At the r2SCAN with HSE06 band edges level, the hafnium disilicide/AlGaSb$_2$(110) interface (remark: this method failed a lab check: a barrier's change between two contacts on one III–V crystal; this method failed a lab check: a barrier's change between two nitrides or other such compounds on Si or Ge) shows an n-type barrier height of 0.39 eV and a p-type barrier height of 0.45 eV. At the r2SCAN with hybrid band edges level, Hf$_{0.6}$Zr$_{0.4}$O$_2$/germanium (remark: a learned potential made the glass; this method failed its lab check) shows a conduction band offset (insulator minus the semiconductor) of 2.346 eV and a valence band offset (barrier for holes from the semiconductor into the insulator) of 2.833 eV. According to r2SCAN with HSE06 band edges, the rhenium trioxide/c-BN(001) interface (remark: this method failed its lab check) has an n-type barrier height of 4.68 eV and a p-type barrier height of 1.10 eV. At the r2SCAN with HSE06 band edges level, the Ru$_2$Si/silicon(110) interface, with segregated Bi (remark: this method failed its lab check) shows an n-type barrier height of 0.48 eV and a p-type barrier height of 0.63 eV. At the r2SCAN with hybrid band edges level, lutetium oxide/1L tungsten diselenide (remark: a learned potential made the glass; this method failed its lab check) shows a conduction band offset (insulator minus the semiconductor) of 2.285 eV and a valence band offset (barrier for holes from the semiconductor into the insulator) of 1.447 eV. According to r2SCAN with HSE06 band edges, C49-TiSi2 on Si(110), with segregated Se (remark: this method failed its lab check) has an n-type barrier height of 0.36 eV and a p-type barrier height of 0.76 eV. At the r2SCAN+rVV10 with HSE06 band edges level, P6/mmm YSi2(10-10) on P21/c HfO2(111) (remark: this method failed a lab check: a barrier's change between two metals on one substrate) shows an n-type barrier height of 1.50 eV and a p-type barrier height of 4.16 eV. At the r2SCAN with hybrid band edges level, Si$_{0.6}$Ho$_{0.4}$O$_{1.8}$/silicon (remark: a learned potential made the glass; this method failed its lab check; 4f levels left out) shows a conduction band offset (insulator minus the semiconductor) of 2.069 eV and a valence band offset (barrier for holes from the semiconductor into the insulator) of 4.528 eV. According to r2SCAN with HSE06 band edges, the hafnium disilicide/4H-SiC(0001) interface (remark: this method failed its lab check) has an n-type barrier height of 1.33 eV and a p-type barrier height of 1.80 eV. At the r2SCAN with HSE06 band edges level, the AuSn/diamond(111) interface (remark: this method failed its lab check) shows an n-type barrier height of 3.98 eV and a p-type barrier height of 1.32 eV. At the r2SCAN with HSE06 band edges level, the lanthanum tristannide/c-BN(001) interface (remark: this method failed its lab check) shows an n-type barrier height of 4.38 eV and a p-type barrier height of 1.41 eV. According to r2SCAN with HSE06 band edges, the copper diselenide/silicon(111) interface (remark: this method failed its lab check) has an n-type barrier height of 0.61 eV and a p-type barrier height of 0.51 eV. At the r2SCAN with HSE06 band edges level, Pd2B on 3C-SiC(001) (remark: this method failed its lab check) shows an n-type barrier height of 0.52 eV and a p-type barrier height of 1.70 eV. According to r2SCAN+rVV10 with HSE06 band edges, a ruthenium(0001) coating on X1 oxyorthosilicate-type lanthanum oxyorthosilicate (100) has an n-type barrier height of 2.68 eV. At the r2SCAN with hybrid band edges level, Ca$_{0.7}$Al$_{0.3}$O$_{1.15}$/4H-SiC (remark: a learned potential made the glass; this method failed a lab check: barrier for electrons) shows a conduction band offset (insulator minus the semiconductor) of 0.235 eV. At the r2SCAN with HSE06 band edges level, the Zr$_3$Si$_2$/silicon(100) interface, with segregated Sc (remark: this method failed its lab check) shows an n-type barrier height of 0.19 eV and a p-type barrier height of 0.93 eV. At the r2SCAN with HSE06 band edges level, the ScCo$_2$/α-Ga$_2$O$_3$(0001) interface (remark: this method failed its lab check) shows an n-type barrier height of -0.01 eV and a p-type barrier height of 4.63 eV. At the r2SCAN+rVV10 with HSE06 band edges level, P-6m2 NbN(10-10) on C2/m Ga2O3(100) (remark: this method failed a lab check: a barrier's change between two metals on one substrate) shows an n-type barrier height of 0.98 eV and a p-type barrier height of 3.19 eV. According to r2SCAN+rVV10 with HSE06 band edges, the monoclinic molybdenum dioxide (010)/tetragonal lead titanate (100) interface (remark: this method failed a lab check: a barrier's change between two metals on one substrate) has an n-type barrier height of 0.80 eV and a p-type barrier height of 2.06 eV. At the r2SCAN with HSE06 band edges level, the calcium monosilicide/silicon(100) interface, with segregated N (remark: this method failed its lab check) shows an n-type barrier height of 0.45 eV and a p-type barrier height of 0.67 eV. According to r2SCAN+rVV10 with HSE06 band edges, a titanium aluminide (101) coating on rock salt-type magnesium oxide (001) has an n-type barrier height of 2.94 eV. At the r2SCAN+rVV10 with HSE06 band edges level, the cubic LaCd(110)/cubic lanthanum aluminate (110) interface (remark: this method failed a lab check: a barrier's change between two metals on one substrate) shows an n-type barrier height of 0.40 eV and a p-type barrier height of 4.47 eV. At the r2SCAN with HSE06 band edges level, the diyttrium carbide/c-BN(110) interface (remark: this method failed its lab check) shows an n-type barrier height of 2.50 eV and a p-type barrier height of 3.28 eV. At the HSE06 hybrid DFT level, H_i at the WSi$_2$(110)/Si(001) interface (1.12×10¹⁴ atoms/cm²) (remark: an idealized interface; the same calculation in r2SCAN failed its lab check) shows an electron Schottky barrier height of 0.77 eV and a SBH for holes of 0.38 eV.